Calculated properties

orthorhombic MnRh6Zn5 (0 1 0) (space group Cmmm); r²SCAN; surface energy 1.85 J/m²
tetragonal ZnCN2 (space group I-42d), Ni_i defect; r2SCAN, against HSE06's band edges; defect's donor level, below the conduction-band bottom 2.68 eV; defect's acceptor level, above the valence-band top 3.72 eV; defect's deepest level, from the nearer band edge 2.21 eV
orthorhombic MgVO3 (space group Cmcm); HSE; theoretical band gap 4.03 eV
rock-salt LaTe (space group Fm-3m), (100) surface; r²SCAN; surface energy 0.42 J/m²
triclinic Ca12RhV7O32 (space group P1); r²SCAN; density 3.64 g/cm³; energy above competing phases 23 meV/atom; cohesive energy 5.89 eV/atom
monoclinic Hg3TeS2 (space group Cc); HSE; theoretical least direct gap 0.09 eV; theoretical band gap with spin-orbit coupling 0.00 eV; density 7.62 g/cm³; energy above competing phases 20 meV/atom
tetragonal Zn2SnS4 (space group I-42m); G0W0@r2SCAN; theoretical excess of the least direct gap over the band gap by G0W0, before the exciton 0.00 eV
orthorhombic ScO (0 3 1) (space group Pmmn); r²SCAN; surface energy 0.98 J/m²
β-CdP2, F_i defect; the study of a defect in DD-RSH-CAM (with r2SCAN's lattice and size correction); defect's donor level by DD-RSH-CAM, below the conduction-band bottom 1.34 eV; defect's acceptor level by DD-RSH-CAM, above the valence-band top 0.86 eV; defect's deepest level by DD-RSH-CAM, from the nearer band edge 0.86 eV
orthorhombic Hf4N (space group Cmce); r²SCAN; volume 18.5 Å³ per atom
Sr4PtO6 (space group R-3c); r²SCAN; magnetic moment 0.00 μB per atom
tetragonal CsPb2Cl5 (1 0 3); r2SCAN+rVV10; surface energy 0.29 J/m²